First-principles data

| Compound | Symmetry | System | Theory | Result | experimental value |
|---|---|---|---|---|---|
| β-nickel oxalate | - | - | the spin-polarised Bethe-Salpeter equation (on G0W0's levels from HSE06) | BSE energy of the first d-d exciton 0.45 eV | - |
| NaI₃O₈ | P4̄, #81 | - | Meep, on r²SCAN with the gap of HSE06 | wire-grid polarizer extinction ratio at 193 nm 46.4 dB; wire grid polarizer transmission (193 nm) 27 % | - |
| TiGeSi | Fdd2, #43 | - | DFT-r2SCAN | G 107 GPa; Young's modulus 254 GPa | - |
| V₂O₃(SeO₄)₂ | C2/c, #15 | - | the Bethe-Salpeter equation (on r²SCAN's bands) | Bethe-Salpeter binding energy E_b of the first singlet exciton 1.356 eV; exciton singlet–triplet splitting 416.4 meV; E(first non-dark singlet) − E(S_1) 4 meV; E(first bright exciton) − E(S_1) 374 meV | - |
| barium bromoiodide (BaIBr) | Pnma, #62 | - | TASK | calculated E_g,dir^TASK − E_g,fund^TASK 0.00 eV | - |
| Ta₃Co₅B₂ | P4/mbm, #127 | - | DFT-r2SCAN | heat of formation -0.37 eV per atom | - |
| CuAu-ordered GaAlAs₂ | - | temperature: 300 | Boltzmann equation in r²SCAN | lattice thermal conductivity (κ_xx + κ_yy + κ_zz)/3 at 300 K (r2SCAN, BTE) 43.05 W/m-K; lowest principal lattice thermal conductivity at 300 K from the phonon Boltzmann equation with r2SCAN force constants 38.75 W/m-K; max-to-min anisotropy ratio of the phonon thermal conductivity at 300 K from r²SCAN BTE calculations 1.17; r2SCAN average phonon linewidth-to-frequency ratio at 300 K 0.3 %; off-diagonal fraction κ_OD/κ_L at 300 K (BTE, r2SCAN) 0.07 % | Al0.5Ga0.5As (alloy, F-43m): thermal conductivity 11 W/(m K) (alloy) |
| Zn₂SiS₄ | I4̄2m, #121 | - | DFT-HSE06 | calculated VBM–CBM gap 3.99 eV | - |